Crystal & Space group & System & Theory & Remark & Top optical phonon [cm⁻¹] \\
\hline
monoclinic CClLaN$_{2}$ & No. 11 & -3.6% (001) biaxial strain, out-of-plane dimension fixed & PBEsol & without LO-TO splitting & 2133 \\
monoclinic NiSe$_{6}$V$_{2}$ & No. 12 & - & rVV10 & without LO-TO splitting & 310 \\
orthorhombic BaO$_{4}$PbSn & No. 36 & - & SevenNet-0 (machine-learned potential) & without LO-TO splitting & 674 \\
hexagonal PoZr & No. 194 & - & PET-MAD-S 1.6 (machine-learned potential) & without LO-TO splitting & 168 \\
orthorhombic Al$_{3}$SSe$_{2}$ & No. 71 & - & PET-MAD-S 1.6 (machine-learned potential) & without LO-TO splitting & 277 \\
tetragonal Ag$_{2}$Mg$_{3}$P$_{2}$S & No. 123 & - & PBEsol & without LO-TO splitting & 365 \\
C10H4Cl5NO2S & P-1 & -2% uniaxial strain along [001] & rVV10 & without LO-TO splitting & 3125 \\
monoclinic CaKO$_{4}$P & No. 14 & - & r2SCAN & without LO-TO splitting & 1125 \\